Calculated properties

## α-PbF2 (Pnma), (001) surface, 3.9 Å film
AM05 results
surface energy per unit area: 0.23 J m-2

## Pt2GeSi (Pmn21)
LAK results
calculated VBM–CBM gap: 0.00 eV

## rhombohedral NaCu4Sb2 (R-3m, No. 166)
r2SCAN results
remark: doubtful: it includes the strain energy of another functional's geometry
E_form: -0.12 eV atom⁻¹

## gamma-germanium nitride (Fd-3m, No. 227), neutral Ge monovacancy (4-fold site), 28-atom cell
PBEsol results
avg. 1NN radial relaxation around the defect (+ outward, − inward): 0.276 angstrom
maximum atomic displacement in the host lattice: 0.286 angstrom